When interstitial Ru in InAlP2 in P-4m2 (with the pure elements as reservoirs) is calculated with rev-vdW-DF2 with HSE06 band edges (remark: a lower state may be missing; not checked against measurements), the formation energy with Fermi level in mid gap is 2.88 eV and the most stable charge with Fermi level in mid gap is 1 e.

When an extra Mg atom in borosilicate glass with four B to 15 Si (mean over cells' lowest sites) is calculated with HSE06 on r²SCAN geometries (remark: not checked against measurements; the glass is a bond-switching model), the transition level above valence band (+2/0) is 4.38 eV.

When gaseous GaH(NMe2) (name: (dimethylamido)hydridogallium) is calculated with G0W0@ωB97X-D3(BJ)//ωB97X-D3(BJ) (remark: not checked against measurements), the binding energy of occupied level 1 (counted from the highest, with levels of like energy grouped) is 7.9 eV, the binding energy of occupied level 2 (counted from the highest, with levels of like energy grouped) is 8.5 eV, the binding energy of occupied level 3 (counted from the highest, with levels of like energy grouped) is 11.0 eV, the binding energy of occupied level 4 (counted from the highest, with levels of like energy grouped) is 11.6 eV, the binding energy of occupied level 5 (counted from the highest, with levels of like energy grouped) is 13.2 eV and the binding energy of occupied level 6 (counted from the highest, with levels of like energy grouped) is 13.3 eV.

When c-C(CH)CCCCH(O)/Ir(100) is calculated with rev-vdW-DF2, the shortest bond from adsorbate C to surface Ir is 2.06 Å, the shortest bond from adsorbate O to surface Ir is 2.17 Å, the C-H bond length within the adsorbate is 1.10 Å, the longest C-C bond length within the adsorbate is 1.56 Å and the C-O bond length within the adsorbate is 1.45 Å.

When a Mg atom (in C5H5Mg; bonded to 5 C, and to 3 O of the surface) of the adsorbed product of the step O-H* + MgCp2 → O-Mg(C5H5)* + CpH on hydroxylated w-ZnO(10-10), 3.0 OH_t + 3.0 OH_b + 3.0 H2O per nm² (adsorbate coverage of 0.75 per nm²) is calculated with r²SCAN ΔSCF on r²SCAN+rVV10 geometries (remark: its lab check passed, but had no case like this; its calibration, in a metal, may not carry over; the product may have lower forms), the core-level Mg 2p3/2 binding energy (from the vacuum level of the adsorbate-free surface, calibrated to one measured line) is 54.81 eV.

When silver incorporated on the silicon sublattice (Ag_Si) in 3C-SiC (3C polytype, charge 0, spin 3/2, about Td symmetry, nucleus: Si with 4 C at 1.85 to 1.89 Å, 3.12 Å from the atom with the most spin, mean of 12 alike) is calculated with DD-PBE0 on HSE06 geometries (remark: the isotropic part lacks core polarization), the isotropic ²⁹Si hyperfine coupling a is 5.20 MHz and the axial ²⁹Si hyperfine coupling b (A∥ = a + 2b) is -0.24 MHz.

When the recoil ejection of HfF2 from the surface of hydroxylated m-HfO2(-111) (terminal OH: 2.3 nm⁻², bridging OH: 2.3 nm⁻²) with 3.1 nm⁻² F replacing OH (HfF2 incl. shared ligands, outward surface-normal kick, 5 Hf-O, 1 F-Hf surface bonds, Hf 1.85 Å below the top atom, 1.31 nm² cell, 0 K) is calculated with r2SCAN meta-GGA, the mean length of its Hf-O bonds to the surface (before the kick) is 2.20 Å, the length of its F-Hf bond to the surface (before the kick) is 2.04 Å, the mean Hf-F bond length within the group (before the kick) is 2.04 Å, the total Bader charge of the group (before the kick) is 1.27 e, the Bader charge of the kicked Hf (before the kick) is 2.70 e and the mean Bader charge of the Hf bonded to it (before the kick) is 2.65 e.

When a Cl atom (bonded to Hf; one of 4 alike) of intact adsorbed HfCl4 on α-cristobalite SiO2(101) with 4.9 NH2 per nm² (coverage 0.61 per nm²) is calculated with PBEsol ΔSCF on r²SCAN+rVV10 geometries (remark: not checked against measurements; one of several forms of this termination; the surface is metastable, as it has a lower form), the core-level Cl 2p3/2 binding-energy shift (relative to Cl bonded to Hf in gaseous HfCl4) is -3.07 eV.

When an O atom (bonded to 2 In and 1 Zn at 1.94 to 2.04 Å) in amorphous In-Zn oxide (In:Zn = 2:1) (defect-free, quenched sample 8) is calculated with LAK on r²SCAN geometries (remark: such values missed their lab check; a learned potential made the glass), the quadrupole coupling C_Q of ¹⁷O is 5.10 MHz.

We ran r2SCAN meta-GGA on an ordered substitutional alloy with La occupying 1/16 of the Cu sites in Cu in Fm-3m (neutral Cu15La cell of space group Im-3m, uniaxial tension along [110], other stress components relaxed) and found that its distance between the Cu-Cu neighbours that the load stretches most (at 5.6% tensile strain) is 3.025 Å, its distance between the Cu-Cu neighbours that the load stretches most (at 6.2% tensile strain) is 3.050 Å and its distance between the Cu-Cu neighbours that the load stretches most (at 7.5% tensile strain) is 3.096 Å.

We ran r2SCAN meta-GGA on an O vacancy with added Cl near the interface of orthorhombic Hf0.5Zr0.5O2(100) on amorphous Al2O3 (0.7 Å into the amorphous Al2O3 from interface 1) (remark: one site in one model; a lower structure may be missing; not checked against measurements) and found that its binding energy (positive if bound) relative to a free Cl atom (Fermi level at the VBM of orthorhombic Hf0.5Zr0.5O2) is -0.53 eV and its binding energy (positive if bound) relative to a free Cl atom (Fermi level at mid-gap of orthorhombic Hf0.5Zr0.5O2) is 1.69 eV.

When the protolysis VOCl3 + CH3CH(CH3)OH → VO(CH3CH(CH3)O)Cl2 + HCl (gas phase) is calculated with ωB97X-D3(BJ), the V-O distance (new bond in the first product) is 1.71 Å, the V-O Mayer bond order (new bond in the first product) is 1.17, the Hirshfeld charge on the V in the first product is 0.49 e, the H-Cl distance (new bond in the second product) is 1.28 Å and the H-Cl Mayer bond order (new bond in the second product) is 0.99.

When a Zn atom (bonded to 4 O; 3.07 Å from the defect) at an O vacancy holding one H (charge +1; as H on metal; the missing O was bonded to 1 Ga and 3 Zn; nearest metals Ga at 1.9 Å, Zn at 2.1 Å, Zn at 2.7 Å, Ga at 2.8 Å and Zn at 3.1 Å) in amorphous Ga-Zn-O with Ga:Zn = 1:1 is calculated with LAK on r²SCAN geometries (remark: such values missed their lab check; a learned potential made the glass), the quadrupole coupling C_Q of ⁶⁷Zn is 23.5 MHz.

We ran r2SCAN meta-GGA on an O atom (bonded to 2 In and 1 Zn; 3.19 Å from the defect) at interstitial H (charge -1; as a hydroxyl; nearest metals Zn at 2.6 Å, Zn at 2.7 Å, In at 3.0 Å, Ga at 3.5 Å and In at 3.8 Å) in amorphous InGaZnO4 of low density (4.75 g/cm³) (remark: not checked against measurements; a learned potential made the glass; the structure isn't a minimum in HSE06; metals trap two of the electrons, and in HSE06 such forms are almost never as stable as charge +1; includes a lasting rearrangement of the glass; without the cell's charged background, about 0.2 eV higher per unit of positive charge; with the core hole its sign may differ) and found that its initial-state O 1s binding-energy shift (relative to its element's mean in the defect-free film) is -0.17 eV and its initial-state O 1s binding-energy shift (relative to the same atom without the defect) is 0.21 eV.

We ran r²SCAN on HSE06 geometries on a substitutional cobalt dopant (Co_Ge) in diamond-cubic Ge in Fd-3m (at the measured lattice, charge -1, spin 1, about C3v symmetry, nucleus: Ge with 4 Ge at 2.45 to 2.47 Å, 3.97 Å from the atom with the most spin, mean of 3 alike) (remark: sensitive to the k-mesh) and found that its net spin on the atom (in its Voronoi cell) is 0.002 electrons.

When the hydrogen interstitial (H_i) in cuprite (Cu2O) (charge +1, Cs symmetry, local vibrational mode: the highest of 6 found about its light atoms, mainly a stretch of O-H) is calculated with r2SCAN meta-GGA (remark: the structure may be metastable in r2SCAN), the isotope shift of the harmonic wavenumber (D in place of the defect's H) is -931.2 cm-1, the harmonic H/D wavenumber ratio (D in place of the defect's H) is 1.373 and the isotope shift of the harmonic wavenumber (¹⁸O in place of ¹⁶O at an O 0.98 Å from the defect's H) is -11.5 cm-1.

We ran r²SCAN+rVV10 on a C atom (in C2H6Ga; bonded to 3 H and Ga; one of 2 alike) of reacted GaMe3 (split into C2H6BrGa (with Br from the slab, with no bond to the surface) and CH3 (on Si)) on Si(100)-(2×1), with one Br on each dimer atom (coverage 0.85 per nm²) (remark: other products may be lower) and found that its bond length C-H is 1.09 Å, its bond length C-Ga is 1.94 Å and its height above the adsorbate-free surface's top heavy atom is 3.0 Å.

We ran GGA-PBEsol on the band of the antisymmetric C-H stretch of CH3 bonded to three Mo (the higher in wavenumber of 2 such; one mode per cell) at the reacting site after the step AlMe3 → AlMe2* + Me* on pristine Mo(110) (cell area 1.1 nm²) (remark: such values missed their lab check in r2SCAN+rVV10; the product may have lower forms) and found that its harmonic wavenumber is 2734 cm-1.

We ran RPBE on rescaled rev-vdW-DF2 geometries on inward migration of phosphorus at the Al/Sc-terminated (111) surface of Al3Sc (P coverage 1.1 atoms/nm², from the most stable surface site to the most stable subsurface site up to 2.15 Å deep) (remark: not checked against measurements; the saddle leads to a state with a displaced host atom) and found that its overall barrier (without zero-point energy) is 1.71 eV.

When an ordered monolayer of the thiol C8H18S (R-SH → RS* + ½ H2, R = octyl) on bare (100)-oriented ZrN surface (molecular coverage 3.18 nm⁻², 1 per periodic cell) is calculated with rev-vdW-DF2 (remark: this kind of calculation missed its lab check), the monolayer thickness (from the uncoated surface's top atom to the molecules', not counting H) is 8.0 Å.

When an ordered monolayer of the carboxylic acid C13H26O2 (R-COOH → RCOO* + ½ H2, R = dodecyl) on clean rhenium (0001) surface (molecular coverage 4.36 nm⁻², 2 per periodic cell) is calculated with BEEF-vdW on rev-vdW-DF2 geometries (remark: not checked against measurements), the reaction energy per molecule (from the uncoated surface and the gas, negative if favourable) is -1.88 eV and the work function of the uncoated surface is 5.24 eV.

When the antipolar Pbca phase of ZrO2 (εxx = εyy = -2% referred to the polar phase's (011) plane, this phase's own lowest-energy orientation) is calculated with r²SCAN+rVV10, the mean Bader charge of Zr is 2.69 e and the mean Bader charge of O is -1.34 e.

When interstitial O at the ⟨a+c⟩ mixed TD in AlN in P63mc (slip vector 1/3⟨11-23⟩, slip plane (1-100), line sense [0001], minimum-energy core found, single defect in a cell 10.0 Å long along the line) is calculated with HSE06 on r²SCAN geometries (remark: not checked against measurements), the most stable charge state (at the core, Fermi level at mid-gap) is 0.00 e, the most stable charge state (in the bulk, Fermi level at mid-gap) is 0.00 e, the transition level above the bulk valence band (+1/0, at the core) is 1.64 eV, the transition level above the bulk valence band (0/-2, at the core) is 3.08 eV, the transition level above the bulk valence band (+3/+2, in the bulk) is 0.32 eV and the transition level above the bulk valence band (+2/0, in the bulk) is 1.78 eV.

We ran r²SCAN+rVV10//rev-vdW-DF2 on the reaction chd* → cyclo[CH2CHCHCHCHCH]* + H* on Ru(0001) precovered with 2.9 PF3 per nm² (1.02 nm² cell, chd: 1,3-cyclohexadiene) (remark: the same calculation in rev-vdW-DF2 missed its lab check on clean surfaces' barriers; any barrier to entering the layer is left out) and found that its energy of the transition state relative to the gas-phase reactant is -2.76 eV.